Formula & System & Method & Remark & Core-level Y 3d5/2 binding energy (from the vacuum level, calibrated to one measured line) [eV] \\
\hline
fluorinated (111) surface of cubic bixbyite Y2O3 with 9.3 F atoms per nm² & surface Y atom (bonded to 3 O and 4 F; 1.2 Å below the surface's top heavy atom; one of 5 alike) & PBEsol ΔSCF on r2SCAN+rVV10 geometries & its lab check passed, but had no case like this; one of several forms of this termination; its calibration, in a metal, may not carry over; less sure for a transition metal in a compound & 162.12 \\